Computed values

F10HfSr3 [Pmmm, no. 47]
functional: AM05
E_f: -4.02 eV/atom

Hf3O8Ti [Pmmm, no. 47]
functional: DFT-PBEsol
E_f: -3.42 eV/atom

BaGaLaO4 [I4mm, no. 107]
functional: DFT-PBE
E_f: -2.63 eV/atom

AlIn3N2P2 [Amm2, no. 38]
functional: PBEsol+D3
remark: doubtful: it includes the strain energy of another functional's geometry
E_f: -0.14 eV/atom

LiMn2NaO4 [P2/m, no. 10]
functional: DFT-PBE
E_f: -1.77 eV/atom

NbO6Pb2Sn [P4mm, no. 99]
functional: DFT-PBEsol
E_f: -1.79 eV/atom

TiO2 [P42/nmc]
functional: DFT (LDA)
remark: doubtful: it includes the strain energy of another functional's geometry
E_f: -3.34 eV/atom
observed: TiO2 (phase not stated): formation enthalpy -218 kcal/mol (291 K, crystalline)

MoSeTe [P3m1], P3m1 order with 14% unlike pairs
functional: PET-OMAD-S (machine-learned potential)
remark: doubtful: it includes the strain energy of another functional's geometry
E_f: -0.46 eV/atom

Al2HfO6Sr [P4/mmm, no. 123]
functional: DFT-PBE
E_f: -2.92 eV/atom

cubic perovskite barium zirconate, started as P4mm
functional: DFT-PBE
remark: doubtful: it includes the strain energy of another functional's geometry
E_f: -3.28 eV/atom
observed: formation enthalpy -1779.5 kJ/mol (298 K)

Mo2ReS8Zr [P3m1, no. 156]
functional: PBE+D3(BJ)
E_f: -0.93 eV/atom

AlB3N4 [Pm, no. 6]
functional: rev-vdW-DF2
E_f: -1.10 eV/atom